DFT results

We ran DFT (PBEsol) on Au2CuPbTe4 in Fmm2 and found that its calculated VBM–CBM gap is 0.00 eV.

When monoclinic HfZrTi2O8 (hafnium zirconium titanium oxide) in P2 is calculated with r²SCAN0, the calculated VBM–CBM gap is 5.85 eV.

We ran HSE06+D3 on an atomically thin sheet of monoclinic Bi2STeI2 in Pm (3 monolayers) and found that its calculated VBM–CBM gap is 1.21 eV.

When tetragonal Fe-Co-Pt compound FeCo2Pt in P4mm is calculated with HSE06 hybrid DFT, the calculated VBM–CBM gap is 0.00 eV.

When the MoSi2-type Au2Al (101) surface (film 9.3 angstroms in thickness) is calculated with HSE06 hybrid DFT, the calculated VBM–CBM gap is 0.00 eV. When bulk Au2Al (phase not stated) is measured, the band gap is 0 eV (metallic, no gap).

We ran HSE06 hybrid DFT on the monoclinic V-Mo compound V6Mo (100) surface in C2/m (film 8.9 angstroms in thickness) and found that its calculated VBM–CBM gap is 0.00 eV.

When a slab model of the (100) surface of Ru-Co-Al compound Ru3CoAl4 (~8 Å thick ({110} of the parent cubic lattice), outermost Al replaced by Ni) is calculated with HSE06 hybrid DFT, the calculated VBM–CBM gap is 0.00 eV.

We ran DFT (PBEsol) on a (11-20) film of LiBr (about 8 Å thick, with Cl for the outermost Br) and found that its calculated VBM–CBM gap is 5.30 eV.